Calculated properties

## orthorhombic IrY₂Sb (Amm2, no. 38)
DFT-r2SCAN results
DOS(E_F) (with SOC): 0.38 per eV per atom

## monoclinic BiLa₆Sb₂As₃ (C2/m, no. 12)
r²SCAN+rVV10 results
DOS(E_F) (with SOC): 0.10 per eV per atom